Within DFT-PBEsol, polar Pca2₁ Hf0.5Zr0.5O2 containing Lu on 6.25% of cation sites together with compensating O-site vacancies on 1.56% of O sites (on a (111) polar-phase template at +2% epitaxial strain, in its own energetically favored orientation, one Hf15Zr15Lu2O63 quasirandom configuration) (remark: not checked against measurements) is found to have an energy relative to the polar Pca21 film of 0.0 meV per formula unit.
The F-W pair (F_{O}–W_{Hf}) in ordered Hf0.5Zr0.5O2 (Pc) (polar orthorhombic phase, Hf and Zr in alternate (001) planes, charge 0, spin 3/2, on the O site with 2 Hf and 1 Zr at a mean 2.11 Å, about C1 symmetry, nucleus: Zr with 7 O at 2.04 to 2.25 Å, 3.35 Å from the atom with the most spin) was studied in r2SCAN on HSE06 geometries, where its net spin on the atom (in its Voronoi cell) equals 0.012 electrons.
Within ωB97M-V/SMD//B3LYP-D4, Si-O bond breaking by HF in the water-solvated Si(CH3)(OH)2-OSiH3 cluster model of a low-permittivity organosilicate (1 additional explicit water molecule(s), etchant 1 mol/L, associative pathway) (remark: this method missed its lab check) is found to have an electronic energy of the reactant complex relative to the separated reactants of -28.2 kJ/mol, an electronic energy of the first transition state relative to the separated reactants (Si-F forms and 2 H transfers) of 32.6 kJ/mol, an electronic energy of the intermediate relative to the separated reactants (adduct) of 6.7 kJ/mol, an electronic energy of the second transition state relative to the separated reactants (Si-O breaks and 2 H transfers) of 24.4 kJ/mol and an electronic energy of the product complex relative to the separated reactants of -42.7 kJ/mol.
Within G0W0@ωB97X-D3(BJ)//ωB97X-D3(BJ), gaseous Sn(OH)3 (name: trihydroxotin) (remark: not checked against measurements) is found to have a binding energy of occupied level 1 (counted from the highest, with levels of like energy grouped) of 9.3 eV, a binding energy of occupied level 2 (counted from the highest, with levels of like energy grouped) of 11.7 eV, a binding energy of occupied level 3 (counted from the highest, with levels of like energy grouped) of 12.2 eV, a binding energy of occupied level 4 (counted from the highest, with levels of like energy grouped) of 12.3 eV, a binding energy of occupied level 5 (counted from the highest, with levels of like energy grouped) of 12.8 eV and a binding energy of occupied level 6 (counted from the highest, with levels of like energy grouped) of 13.6 eV.
Within HSE06//r2SCAN+rVV10, the reaction HCl(g) → HCl(surface, split or whole) on surface-hydroxylated bixbyite Y2O3(111) (3.1 × 10¹⁴ bridging OH/cm²) after HCl uptake of 4.1 × 10¹⁴ cm⁻² (lateral cell area of 1.94 nm²) (remark: not checked against measurements; a rebuilt layer, which a real surface needn't reach) is found to have a mean reaction energy (from zero up to this coverage) of -1.88 eV and a mean reaction energy (from 3.1 per nm² up to this coverage) of -1.14 eV.
Within DFT-PBEsol, the band of the rock of CH3 bonded to C (mixed with the rock of CH3 bonded to N; rock of CH2 bonded to C and N; the highest in wavenumber of 3 such; 2 modes per cell) at the reacting site after the step Hf(NEtMe)4 → Hf(NEtMe)3* + NEtMe* on bare (0001) facet of β-phase Si3N4 (lateral cell size 1.5 nm²) (remark: such values missed their lab check in r2SCAN+rVV10; the product may have lower forms) is found to have a harmonic wavenumber (intensity-weighted mean) of 1178 cm-1.
The O atom (of those within 4 Å) whose 1s level changes most at an O vacancy (charge +2) in reduced-density amorphous InGaZnO4 (ρ = 5.53 g cm⁻³) was studied in LAK with a full core hole on r2SCAN geometries (remark: such values missed their lab check; a learned potential made the glass; some sites include a lasting rearrangement of the glass), where its shift of the onset of the O K-edge absorption (relative to the same atom without the defect, mean over 33 sites) equals -0.22 eV, its shift of the onset of the O K-edge absorption (relative to the same atom without the defect, lowest of 33 sites) equals -1.31 eV, its shift of the onset of the O K-edge absorption (relative to the same atom without the defect, highest of 33 sites) equals 0.67 eV, its scatter (1σ) of the shift of the onset of the O K-edge absorption (over 33 sites) equals 0.52 eV, its shift of the onset of the O K-edge absorption (relative to the same atom without the defect, mean over the 3 sites where it's bonded to 1 Ga and 3 Zn) equals 0.05 eV and its shift of the onset of the O K-edge absorption (relative to the same atom without the defect, mean over the 5 sites where it's bonded to 2 In and 1 Ga) equals -0.31 eV.
Within ωB97M-V/SMD//B3LYP-D4, the third oxidation transition state of the In-Sb bond in the InSb model cluster In(OH)2(H2O)-SbH2 with aqueous Br2 (3 further explicit waters, etchant at 1 mol/L, multistep oxidation; at this point: In-Sb breaks) is found to have a In-Sb Wiberg bond order (bond to the leaving group) of 0.16, an intrinsic atomic orbital charge on the central In of 1.62 e and an intrinsic atomic orbital charge on the leaving Sb of 0.71 e.
decomposition of adsorbed Ru(CO)5 to adsorbed Ru(CO)4 and adsorbed CO on Ru(0001) with 5.0 preadsorbed O atoms per nm² (simulation cell of 1.59 nm² in the surface plane) was studied in harmonic transition-state theory on rev-vdW-DF2 (remark: this method missed its lab check on clean surfaces' barriers; may be too fast, as any rise to the separated fragments isn't counted), where its log10 of the reaction probability per collision from the gas (300 °C, if the layer doesn't block it) equals 0.0.
A Hg substitutional on Ga (Hg_{Ga}) in wurtzite gallium mononitride (charge 0, spin 1/2, about Cs symmetry, nucleus: Ga with 4 N at 1.94 to 1.95 Å, 1.95 Å from the atom with the most spin) was studied in DFT-HSE06 (remark: the isotropic part lacks core polarization), where its principal ⁶⁹Ga hyperfine value (smallest in size) equals -75.5 MHz, its principal ⁶⁹Ga hyperfine value (middle in size) equals -80.7 MHz and its principal ⁶⁹Ga hyperfine value (largest in size) equals -82.7 MHz.
SiH3N(CH3)2 adsorbed on Co/Si-terminated CoSi(100) precovered with 1.9 (Cp) per nm² (1.56 nm² cell) was studied in optB88-vdW//rev-vdW-DF2 (remark: the same calculation in rev-vdW-DF2 missed its lab check on clean surfaces; it may split as it lands; an adsorbed state may be short-lived; the clean surface's cell may differ in width), where its change in adsorption energy from the clean surface (positive if weaker) equals 0.14 eV.
Within DD-PBE0 on HSE06 geometries, a Cr substitutional on Al (Cr_{Al}) in alpha-aluminum(III) oxide (charge -2, spin 5/2, about C3 symmetry, nucleus: Al with 6 O at 1.78 to 2.00 Å, 3.85 Å from the atom with the most spin, mean of 3 alike) is found to have a quadrupole coupling eQVzz/h of ²⁷Al of -6.14 MHz and a net spin on the atom (in its Voronoi cell) of 0.002 electrons.